Computed values

B1 chromium(III) nitride (311) surface, a half-occupied layer of N termination above Cr / r²SCAN / E_SS − E_V (filled surface states) 0.20 eV / half the trace of the surface stress tensor (tensile positive) 2.0 N/m
bixbyite diindium trioxide (Ia-3), Zn–W defect pair (Zn_In–W_In) / HSE / pairing energy ((W_In–Zn_In)^2+ formed from W_In^3+ + Zn_In^1-, positive if bound) 1.46 eV
gallium monophosphide, vacancy–S defect pair (V_P–S_P) / HSE (remark: S_P–v_P(-1) can rearrange into a lower defect; the host may rearrange around S_P–v_P(-1); S_P–v_P can rearrange into a lower defect) / net spin moment at charge -1 1 μ_B
vanadyl molybdate (201) surface (P4/n), O termination above O (out of VO2), VO (out of VO2) and O / r2SCAN+rVV10 / surface formation energy 0.81 J m⁻²
TaMo2Se6 (C2/m) / r2SCAN+rVV10 / exfoliation energy per unit area 21.3 meV/Å² / exfoliation energy 71 meV atom⁻¹ / exfoliation energy E_exf referenced to a more stable stacking sequence 21.6 meV/Å² / Fermi-level DOS of the isolated layer 0.16 per eV per atom / work function W of the 2D sheet 5.06 eV
YPdSi (010) surface (Pmmn), Pd termination above Si / r²SCAN / vacuum work function 4.97 eV
SrO2 (Pnma), interstitial H / r2SCAN with HSE06 band edges (remark: further charges may be stable) / zero-phonon line for electron capture in charge state 0 2.74 eV / reorganisation energy λ for electron capture by a centre of charge 0 1.32 eV / avg. phonon energy (e⁻ capture at q = 0) 99 meV / Huang–Rhys factor (lower bound) for electron capture in the 0 charge state 13.3 / classical barrier height E_b for radiationless electron capture at defect charge 0 0.38 eV / vertical emission energy for radiative electron capture by the 0 state 1.42 eV
sillenite Bi12TiO20, Bi-on-Ti antisite defect (Bi_Ti) / r2SCAN with HSE06 band edges (remark: further charges may be stable) / transition level (1+/1-) above E_v 1.39 eV / transition level (1+/1-) below E_c 2.14 eV
O-form phosphoric anhydride, interstitial H (H_i) / r2SCAN with HSE06 band edges / transition level (1+/1-) above E_v 4.59 eV / transition level (1+/1-) below E_c 3.03 eV
Ag2InAlSe4 (I-4), Cr substitutional on In (Cr_In) / r2SCAN+rVV10 with HSE06 band edges / number of unpaired electrons per defect of charge +1 2 / number of unpaired electrons per defect of charge 0 3 / number of unpaired electrons per defect of charge -1 4
PtGe2Te2Se2 (001) surface (C2/m), Se termination above GeTe / r2SCAN+rVV10 / surface formation energy 0.18 J m⁻²
r-boron monosulfide, As substitutional on S (As_S), under the most favorable growth conditions for the defect / r2SCAN+rVV10 with HSE06 band edges (remark: further charges may be stable) / midgap formation energy 0.59 eV
Ba6As2PN (011) surface (P21/c), a half-occupied layer of Ba termination above Ba, from the bulk band edges / HSE / electron affinity 1.79 eV
Y2Ni2Sn (011) surface (Immm), a half-occupied layer of Sn termination above YNi / r²SCAN / vertical relaxation of surface tin (negative towards the centre of the slab) -0.09 Å
Pd6Te (0001) surface (R-3m), Pd termination above Pd, Pd, Pd and Pd / r²SCAN / vacuum work function 4.87 eV
O3-NaRhO2, interstitial H (H_i), under the most favorable growth conditions for the defect / r2SCAN with HSE06 band edges / formation energy at the VBM for charge state +1 0.53 eV / formation energy at the VBM for charge state 0 2.30 eV / formation energy at the VBM for charge state -1 4.71 eV
ZrAg2 (I4/mmm), (110) surface, ending in ZrAg2 over ZrAg2 / r²SCAN / site-projected magnetic moment of the outermost Zr atoms 0.46 μ_B
NaCdVO4 (Cmcm), (100) surface, ending in O over NaCdVO2, from the bulk band edges / HSE / electron affinity 2.86 eV
BaSi(PO4)2 (C2/m), interstitial Si (Si_i) / r2SCAN with HSE06 band edges / double acceptor level (1-/2-) above E_v 5.70 eV / double acceptor level (1-/2-) below E_c 1.70 eV
high-temperature La2WO6, O monovacancy (V_O), position 2a, x/a = 0, y/b = 0.01, z/c = 0.54 / r2SCAN with HSE06 band edges (remark: further charges may be stable) / 300 K emission peak width (FWHM) for capture of a VBM hole by the +1 charge state 0.67 eV
chalcopyrite ZnGeAs2 (I-42d), (001) surface, ending in half a plane of As over ZnGe, from the bulk band edges / r²SCAN / electron affinity 4.49 eV; vs measured: ZnGeAs2 (chalcopyrite, I-42d): electron affinity = 4.2 eV
scheelite-type strontium chromate(VI), interstitial H (H_i) / r2SCAN with HSE06 band edges / number of unpaired electrons per defect of charge +1 0.00 / number of unpaired electrons per defect of charge 0 1
MgHf2O5 (001) surface (Cmcm), MgO termination above O, from the bulk band edges / r²SCAN / electron affinity 0.53 eV
YbHgSn (P63mc), neutral Sn monovacancy (V_Sn), Sn-rich conditions / r²SCAN / formation energy 1.02 eV
gallium orthovanadate (Cmcm), Cl substitutional on O (Cl_O), 8f site, fractional coordinates 0, 0.24, 0.03 / r2SCAN with HSE06 band edges (remark: further charges may be stable) / 300 K emission peak width (FWHM) for capture of a VBM hole by the 0 charge state 0.64 eV
C2H5CuO4P (P21/c) / HSE / theoretical band gap energy E_g of the free-standing monolayer 4.29 eV
C12H12Dy2N2O16 (100) surface (P-1), H (out of CH2O) termination above CH, H (out of HN), H, H, a half-occupied layer of O, H, N (out of HN), C (out of CH) and C, from the bulk band edges / r2SCAN+rVV10 (remark: 4f levels left out) / electron affinity 2.06 eV
monoclinic hafnium(IV) oxide (P21/c), Li–La defect pair (Li_i–La_Hf) / HSE (remark: the host may rearrange around La_Hf(+2)) / pairing energy (Fermi level at the host's own trapped hole's level, positive if bound) -0.04 eV
BaSbO2Cl (Cmcm), F substitutional on O (F_O), under the most favorable growth conditions for the defect / r2SCAN with HSE06 band edges (remark: further charges may be stable) / formation energy at the VBM for charge state +1 -0.83 eV / formation energy at the VBM for charge state 0 2.04 eV / formation energy at the VBM for charge state -1 4.62 eV
TmBi2O4Cl (102) surface (P4/mmm), O termination above O and Bi, from the bulk band edges / r²SCAN (remark: 4f levels left out) / E_vac − E_VBM 6.02 eV
Y5Al2Sb (I4/mcm), (001) surface, ending in half a plane of Sb over 2 Y / r²SCAN / half the trace of the surface stress tensor (tensile positive) 0.6 N/m
3R-indium(II) selenide (0001) surface, Se termination above In, from the bulk band edges / r2SCAN+rVV10 / E_vac − E_VBM 5.50 eV